Simulation summary

Compound; Space group; System; Functional; Work function [eV]; expt.
Ba-Ir-Ga compound Ba2IrGa; Pnma; (1 0 0) surface plane; r2SCAN meta-GGA; 1.82; -
Zr3S4 (zirconium sulfide); I4/mmm; (1 0 0) surface plane; r2SCAN+rVV10; 3.77; -
(10-10) C14 Laves phase ScTc2 surface; -; -; DFT (PBE); 3.67; -
Hf-Pd compound Hf2Pd; I4/mmm; (0 0 1) surface plane; DFT (PBE); 4.38; -
Au3InBi; P-3m1; (0001) surface; r2SCAN+rVV10; 4.07; -
(0 0 1) ZrGeSb surface; P4/nmm; -; DFT (PBE); 4.72; -
(1 1 1) face-centered cubic platinum surface; -; -; r2SCAN+rVV10; 5.82; work function 5.9 eV ((111) face, clean surface)
(1 0 2) L10 PtZn surface; P4/mmm; -; DFT (PBE); 4.57; -
Y2RhPt; Fm-3m; (111) surface; r2SCAN meta-GGA; 3.24; -
Li-Nb-Rh compound Li2Nb2Rh3; I4/mmm; (0 0 1) surface plane; r2SCAN+rVV10; 2.99; -
AcMgSi (actinium magnesium silicide); P4/nmm; (0 0 1) surface plane; r2SCAN meta-GGA; 3.09; -
Li3Pd2H3 (lithium palladium hydride); I4/mmm; (0 0 1) surface plane; r2SCAN meta-GGA; 2.36; -
PtGe2 (platinum digermanide); Pnnm; (1 1 0) surface plane; r2SCAN+rVV10; 4.49; -
Ca6SnSbO2; Fm-3m; (110) surface; r2SCAN meta-GGA; 2.86; -
LaNi2P2 (lanthanum nickel phosphide); I4/mmm; (1 0 1) surface plane, spin polarization neglected; DFT (PBE); 4.56; -
CaPtAl4Si2 (calcium platinum aluminum silicide); P4/mmm; (0 0 1) surface plane; r2SCAN meta-GGA; 3.08; -
Ta-Ni compound TaNi2; I4/mmm; (1 1 0) surface plane, spin polarization neglected; DFT (PBE); 4.75; -
MgCd; Pmma; (011) surface; DFT (PBE); 3.82; -
(0 0 1) RuAsTe surface; P2_1/c; -; r2SCAN+rVV10; 4.71; -
PtTe (platinum telluride); R-3m; (0001) surface plane; r2SCAN+rVV10; 4.48; -
AcRuSi (actinium ruthenium silicide); P4/nmm; (0 0 1) surface plane; r2SCAN meta-GGA; 2.32; -
Sr-Rh-Ga compound SrRhGa; I4/mmm; (0 0 1) surface plane; r2SCAN+rVV10; 2.60; -
BaLa2Au3Si3 (barium lanthanum gold silicide); P-6m2; (0001) surface plane; DFT (PBE); 1.46; -
LaRuGe (lanthanum ruthenium germanide); Cmcm; (0 1 0) surface plane; r2SCAN meta-GGA; 2.20; -
(1 1 2) L10 TaIr surface; -; -; DFT (PBE); 3.97; -
Tm2AlSi2 (thulium aluminum silicide); Immm; (1 1 2) surface plane; r2SCAN meta-GGA; 3.77; -
Ba2CuS (barium copper sulfide); P-3m1; (01-12) surface plane; DFT (PBE); 2.30; -
NbSeS; P-3m1; (0001) surface; DFT (PBE); 5.62; -
ThIr2Si2 (thorium iridium silicide); I4/mmm; (1 1 2) surface plane; r2SCAN meta-GGA; 4.03; -
CaFeIrSi2; I-4m2; (001) surface, no spin; r2SCAN meta-GGA; 1.92; -
TiRe; Pm-3m; (110) surface; DFT (PBE); 4.63; -
La2Co; I4/mcm; (100) surface; r2SCAN meta-GGA; 2.46; -